Computed values

Formula  Symmetry  Case  Theory  Remark  Result
yttrium and tantalum co-doped tetragonal-phase ZrO₂ (P42/nmc), at 12.5% and 12.5% of cation sites, respectively  -  σ = 0, single SQS configuration, Zr₂₄Y₄Ta₄O₆₄  r2SCAN+rVV10  -  ECN(Y) 7.8; mean bond length at Y sites 2.314 Å; ECN(Zr) 6.8; mean bond length at Zr sites 2.157 Å; ECN(Ta) 4.8; mean bond length at Ta sites 1.947 Å
methylated amorphous SiO2 (a model of SiOCH), with 2.8 Si-CH3 and 1.4 OH per nm², carrying the product of O-H* + Ru(dmbd)(CO)3 → O-Ru(CO)3(dmbd·H)*  -  reaction Ru(CO)3(dmbd·H)* + H2 → Ru(CO)2(dmbd·H)(H2)* + CO, A = 1.45 nm² per cell  HSE06-D3(BJ)//r2SCAN+rVV10  not checked against measurements; one patch of a glass that a learned potential made; the ligand could probably leave far faster unaided; the saddle may be that of another motion; the slab may have a lower form  E_a from the adsorbed state 1.33 eV; saddle-point energy relative to the isolated reactants 1.24 eV
a 2-atom Sb cluster on TiN(111), with a full layer of NH in the places of the next N  -  lowest form found, unreacted with the surface  GGA-PBEsol  the same calculation in r2SCAN+rVV10 missed its lab check; an idealized termination  energy gain per atom on clustering of isolated adatoms (positive if clustering is favorable) 1.59 eV; single-atom removal energy, referenced to an isolated adatom on the surface 3.18 eV; energy released per atom on forming the adsorbed cluster from free gas-phase atoms (positive if exothermic) 1.95 eV
W at the Rh(111)/α-quartz SiO₂(0001) coincidence interface with O-terminated SiO₂  -  area per solute 0.81 nm², supercell with 13:4 surface cells, rotation angle 13.9°, in-plane strains in SiO₂ of -1.5% and -1.5%  r²SCAN  not checked against measurements; an idealized interface, with no sites tried inside the SiO2; the host has moments that may be an artifact; the fracture surfaces are metastable; the bare oxygen-rich face may have a lower form  surface segregation energy, substitutional solute in bulk Rh to the Rh fracture surface, negative if bound -0.09 eV
amorphous InGaZnO4  -  O atom (bonded to 1 In, 2 Ga and 1 Zn; 3.89 Å from the defect) at interstitial H (charge -1; as a hydroxyl; nearest metals Zn at 2.4 Å, Zn at 2.4 Å, Zn at 2.5 Å, In at 2.7 Å and Ga at 2.8 Å)  LAK on r2SCAN geometries  such values missed their lab check; a learned potential made the glass; metals trap two of the electrons, and in HSE06 such forms are almost never as stable as charge +1; includes a lasting rearrangement of the glass  nuclear quadrupole coupling constant C_Q of ¹⁷O 3.17 MHz
gaseous TaHF3  -  name: trifluorohydridotantalum  ωB97X-D3(BJ)  -  minimum Hirshfeld atomic spin population ρ_s(F) 0.02; most positive spin population of an individual fluorine atom from Hirshfeld analysis 0.05
gas-phase reaction C6H5NH2 + SiH(OSiH3)3 → H2 + Si(OSiH3)3(NHC6H5)  -  second reactant: a molecular model of a hydride; surface modeled: silica  ωB97M-V//ωB97X-D3(BJ)  not checked against measurements  enthalpy of reaction at 298 K -72.7 kJ/mol; ΔG_r at 1 bar and 100 °C -49.5 kJ/mol; ΔG_r at 1 bar and 200 °C -42.9 kJ/mol; ΔG_r at 1 bar and 300 °C -36.6 kJ/mol; ΔG_r at 1 bar and 400 °C -30.4 kJ/mol
amorphous In-Ga mixed oxide with a molar In-to-Ga ratio of 1:2  -  O atom (bonded to 3 Ga at 1.84 to 1.88 Å), quenched structure 1, no defects  r²SCAN  such values missed their lab check; a learned potential made the glass  nuclear quadrupole coupling constant C_Q of ¹⁷O 6.04 MHz; EFG tensor asymmetry 0.22
copper dialuminide (CuAl₂)  I4/mcm, #140  random distribution of interstitial carbon, defect-to-lattice-site ratio 11.9:100, frozen ions, orientationally averaged  LDA + Kubo-Greenwood on PBEsol geometries  not checked against measurements  ρ_res 103 μΩ·cm; specific residual resistivity of the defects ρ_0/c 8.7 μΩ cm per % of sites
Mg–Pb pair (neutral atoms, isolated)  -  spin-polarized (unrestricted), lowest state found  scalar-relativistic Hartree-Fock  unlike r2SCAN's  excess of α over β electrons at an interatomic distance of 0.25 Å 2; excess of α over β electrons at an interatomic distance of 0.9 Å 2
anatase titanium(IV) oxide  -  substitutional Ag on the Ti site  DD-RSH-CAM  -  d_min(Ag–O), q = -2 2.07 Å; Ag displacement from the ideal lattice site, charge state -2 0.05 Å; d_min(Ag–O), q = -3 2.18 Å; Ag displacement from the ideal lattice site, charge state -3 0.01 Å
splitting of surface-bound Si₂H₆ into 2 surface-bound SiH₃ fragments on molybdenum(110) with a pre-existing fluorine coverage of 7.1 atoms per nm²  -  in-plane cell area 1.12 nm²  r2SCAN+rVV10//rev-vdW-DF2  the same calculation in rev-vdW-DF2 missed its lab check on clean surfaces' barriers; the layer rearranges into a higher form than its reference, and a lower one may exist; an adsorbate has partly split; an adsorbed state may be short-lived; it may split as it lands; further bonds break past the saddle  energy barrier for the surface reaction from the adsorbed initial state 0.37 eV
CdY₂Ge₂  P4/mbm, #127  structure optimized with r2SCAN  HSE06 + Boltzmann transport with a constant mean free path  not checked against measurements  Δρ_⊥/ρ_0 (orbital, averaged over three axes, Bλ = 100 T·nm) 2.1 %; Δρ_⊥/ρ_0 (orbital, averaged over three axes, Bλ = 1000 T·nm) 57 %; orbital Δρ/ρ (B ∥ I, three-axis average, Bℓ = 100 T nm) 0.89 %; orbital Δρ/ρ (B ∥ I, three-axis average, Bℓ = 1000 T nm) 17 %
4-layer WSe₂ vdW stack with AbA/BcB/CaC/AcA interlayer registry  -  anion positions in capital letters, lowest atomic plane first  optB86b-vdW  not checked against measurements  lattice constant (fixed at the monolayer value) 3.297 Å; interlayer binding energy per interface 25.00 meV Å⁻²; electrostatic potential offset between vacuum plateaus (top minus bottom) -101.3 mV; vertical 2D polarization (up is positive) -0.897 pC/m
antipolar orthorhombic (Pbca) ZrO2  -  clamped to the polar phase's (001) plane at -3% biaxial strain, in its own lowest orientation  r2SCAN+rVV10  -  ECN(Zr) 6.8; mean bond length at Zr sites 2.144 Å; ECN(O) 3.4; mean bond length at O sites 2.141 Å
amorphous HfO₂ with 6.7 OH per 100 Å² of surface  -  reaction [C4H9S]* + HfCl4 → Cl* + [C4H9S]HfCl3 at a full inhibitor layer of butanethiol (bound by BuSH + OH* → C4H9S* + H2O; 3.3 per nm²), less one molecule per cell,, in-plane cell area 1.19 nm², pressure of the gas 10 Pa  transition-state theory on rev-vdW-DF2//r2SCAN+rVV10  not checked against measurements; from a constrained structure, not a true saddle; one patch of a glass that a learned potential made; the constraint may raise the top; the separated products may be too high; with estimated vibrations  log10 of the net turnover frequency in s⁻¹ at 150 °C, neglecting competing reactions -4.5; log10 of the net turnover frequency in s⁻¹ at 250 °C, neglecting competing reactions 0.1; log10 of the net turnover frequency in s⁻¹ at 350 °C, neglecting competing reactions 2.3